Computed values

MnFeAu4Zn2 in P4/mmm was studied in PBEsol, where its density of states within about 0.2 eV of the Fermi energy equals 0.495 states/eV per atom, its spin polarization around the Fermi energy equals -40.59 % and its maximum site-projected spin moment equals 3.761 μ_B.
HfCo<sub>3</sub>B<sub>2</sub> in P6/mmm, No. 191 (on the lattice of VCo3B2) was studied in OFR2, where its density of states within about 0.2 eV of the Fermi energy equals 0.453 states/eV per atom and its maximum site-projected spin moment equals 0.001 μ_B.
NbS<sub>2</sub> (niobium(IV) sulfide) in R-3m, No. 166 was studied in LDA, where its density of states within about 0.2 eV of the Fermi energy equals 0.636 states/eV per atom and its ⟨v<sub>F</sub>⟩ equals 4.184 10⁵ m/s.
MnFe<sub>2</sub>CoNi in Fmm2, No. 42 (-1% uniaxial strain along [010]) was studied in HSE06, where its density of states within about 0.2 eV of the Fermi energy equals 0.357 states/eV per atom, its spin polarization around the Fermi energy equals -43.34 % and its maximum site-projected spin moment equals 3.517 μ_B.
V4RhPt in F-43m (+3.6% biaxial strain in the (001) plane) was studied in PBEsol, where its density of states within about 0.2 eV of the Fermi energy equals 0.954 states/eV per atom, its strain-induced change in total energy equals 28.54 meV atom⁻¹ and its average of the two in-plane principal stresses (tension taken as positive) equals 9.220 GPa.
CaRh<sub>3</sub>Sn<sub>2</sub> in P6/mmm, No. 191 (on the lattice of CaRh3Ge2) was studied in MS1 (remark: doubtful), where its density of states within about 0.2 eV of the Fermi energy equals 0.252 states/eV per atom.
MnCuZn6 in P4/mmm (+2% biaxial strain in the (001) plane) was studied in PBEsol+SOC, where its density of states within about 0.2 eV of the Fermi energy equals 0.326 states/eV per atom, its maximum site-projected spin moment equals 2.981 μ_B and its largest single-atom μ<sub>orb</sub> (magnitude) equals 0.012 μ_B.
Within r²SCAN+rVV10, SnSi<sub>4</sub>C<sub>3</sub>Ge<sub>2</sub> in Imm2, No. 44 (+1% biaxial strain in the (100) plane) is found to have a density of states within about 0.2 eV of the Fermi energy of 0.147 states/eV per atom, a strain-induced change in total energy of 1.016 meV atom⁻¹ and an average of the two in-plane principal stresses (tension taken as positive) of 1.096 GPa.
CoAl<sub>6</sub>Ge<sub>2</sub> in P-6, No. 174 (-4.5% uniaxial strain along [11-20]) was studied in PBEsol, where its density of states within about 0.2 eV of the Fermi energy equals 0.396 states/eV per atom, its strain-induced change in total energy equals 6.382 meV atom⁻¹ and its longitudinal stress in uniaxial tension (+) or compression (−) equals -2.055 GPa.
Ni<sub>2</sub>Al<sub>3</sub> in I4/mmm, No. 139 was studied in LDA, where its density of states within about 0.2 eV of the Fermi energy equals 0.262 states/eV per atom.
Within rVV10, PtV<sub>2</sub>S<sub>6</sub> in C2/m, No. 12 is found to have a density of states within about 0.2 eV of the Fermi energy of 0.193 states/eV per atom.
Nb<sub>3</sub>ZnIn<sub>2</sub> in P4/mmm, No. 123 (at 6 GPa) was studied in PBEsol (remark: doubtful), where its density of states within about 0.2 eV of the Fermi energy equals 0.408 states/eV per atom.
Within optPBE-vdW, W3Mo4 in I4/mmm (remark: doubtful) is found to have a density of states within about 0.2 eV of the Fermi energy of 0.534 states/eV per atom.
Within r2SCAN, ScCo<sub>2</sub>Ga<sub>2</sub> in I4/mmm, No. 139 is found to have a density of states within about 0.2 eV of the Fermi energy of 0.579 states/eV per atom.
Within LDA (VWN), Co<sub>3</sub>PtNi<sub>2</sub> in P2/m, No. 10 is found to have a density of states within about 0.2 eV of the Fermi energy of 1.196 states/eV per atom, a spin polarization around the Fermi energy of -69.76 % and a maximum site-projected spin moment of 1.746 μ_B.
ordered Ta<sub>3</sub>Te<sub>1.5</sub>S<sub>0.5</sub> in Amm2, No. 38 was studied in r²SCAN+D3(BJ) (remark: doubtful), where its density of states within about 0.2 eV of the Fermi energy equals 0.605 states/eV per atom.
Within MN15-L, Ge<sub>2</sub>Ga<sub>2</sub>Te<sub>5</sub> in P-3m1, No. 164 (+1% biaxial strain in the (0001) plane) is found to have a density of states within about 0.2 eV of the Fermi energy of 0.303 states/eV per atom.
Tl<sub>2</sub>In<sub>2</sub>SbTe<sub>3</sub> in Imm2, No. 44 was studied in PBEsol, where its density of states within about 0.2 eV of the Fermi energy equals 0.363 states/eV per atom.
Co3Cu3Al2 in Amm2 (+1.5% biaxial strain in the (001) plane) was studied in LDA, where its density of states within about 0.2 eV of the Fermi energy equals 0.929 states/eV per atom, its spin polarization around the Fermi energy equals -52.36 % and its maximum site-projected spin moment equals 0.988 μ_B.
Within MS-PBEl, LaPtPdAl<sub>2</sub> in P4/nmm, No. 129 is found to have a density of states within about 0.2 eV of the Fermi energy of 0.748 states/eV per atom.
Within vdW-DF3-opt1, CaLaGaSi in Amm2, No. 38 is found to have a density of states within about 0.2 eV of the Fermi energy of 0.477 states/eV per atom and a ⟨v<sub>F</sub>⟩ of 3.021 10⁵ m/s.
Ti<sub>3</sub>NbC<sub>2</sub>N<sub>2</sub> in R3m, No. 160 (-3% uniaxial strain along [11-20]) was studied in vdW-DF-cx, where its density of states within about 0.2 eV of the Fermi energy equals 0.367 states/eV per atom.
Within PBEsol, USn in P4/mmm, No. 123 is found to have a density of states within about 0.2 eV of the Fermi energy of 2.072 states/eV per atom, a ⟨v<sub>F</sub>⟩ of 1.777 10⁵ m/s, a spin polarization around the Fermi energy of 50.69 %, a G<sub>H</sub> of 29.71 GPa, an E<sub>Hill</sub> of 78.36 GPa and a stiffness matrix element C11 of 104.8 GPa.
Within HSEsol, MoRuCo in P2<sub>1</sub>/m, No. 11 is found to have a density of states within about 0.2 eV of the Fermi energy of 0.672 states/eV per atom.
Within HSE06, Ga2B2As3Sb in P3m1 (+1% biaxial strain in the (10-10) plane) is found to have a density of states within about 0.2 eV of the Fermi energy of 0.128 states/eV per atom, a strain-induced change in total energy of 1.160 meV atom⁻¹ and an average of the two in-plane principal stresses (tension taken as positive) of 1.508 GPa.
Within rMS-RPBEl, Sr<sub>2</sub>InBi<sub>5</sub> in I4/mmm, No. 139 (started as I4/mmm) is found to have a density of states within about 0.2 eV of the Fermi energy of 0.555 states/eV per atom.
Ir<sub>2</sub>Co<sub>3</sub>Ag in P3m1, No. 156 was studied in optB88-vdW, where its density of states within about 0.2 eV of the Fermi energy equals 1.210 states/eV per atom, its spin polarization around the Fermi energy equals -10.32 % and its maximum site-projected spin moment equals 1.696 μ_B.
Within PBEsol, TaTi<sub>3</sub>C<sub>2</sub>Si<sub>2</sub> in Pmm2, No. 25 (remark: doubtful: the average over energy may be far from the value at the Fermi level itself, and can even change the other way) is found to have a density of states within about 0.2 eV of the Fermi energy of 0.553 states/eV per atom.
Within OFR2, TaRhPdZn in I-4m2 is found to have a density of states within about 0.2 eV of the Fermi energy of 0.409 states/eV per atom and a ⟨v<sub>F</sub>⟩ of 2.423 10⁵ m/s.
ZrTeS<sub>2</sub> in Pm, No. 6 (+1% biaxial strain in the (001) plane) was studied in rev-vdW-DF2, where its density of states within about 0.2 eV of the Fermi energy equals 0.181 states/eV per atom, its strain-induced change in total energy equals 1.730 meV atom⁻¹ and its average of the two in-plane principal stresses (tension taken as positive) equals 1.127 GPa.
niggliite (PtSn) (+2.25% biaxial strain in the (11-20) plane) was studied in BLYP, where its density of states within about 0.2 eV of the Fermi energy equals 0.423 states/eV per atom and its ⟨v<sub>F</sub>⟩ equals 8.552 10⁵ m/s.
Within SCAN, Hf2CoIn in P4/mmm is found to have a density of states within about 0.2 eV of the Fermi energy of 0.602 states/eV per atom, a ⟨v<sub>F</sub>⟩ of 3.713 10⁵ m/s, a spin polarization around the Fermi energy of 14.37 % and a maximum site-projected spin moment of 1.558 μ_B.